DFT results

- Gd₃O₁₂Y₅ (P1, no. 1): r2SCAN and HSE06 electronic part of the relative permittivity (εel) 3.62, lattice contribution to the permittivity ε_latt 9.50, n 1.90, birefringence Δn 0.001, R (below Eg) 0.097, electronic contribution to the polarizability 33.9 Å³ per formula unit